CaRhIrO6 [P-31c, no. 163] by r2SCAN meta-GGA → Curie Weiss temperature 39 K
Ba3MgNb2O9 [P-3m1], O vacancy, site 6i at 0.17 0.83 0.67 by r2SCAN with HSE06 band edges (remark: further charges may be stable) → transition level below conduction band (+2/+1) 0.65 eV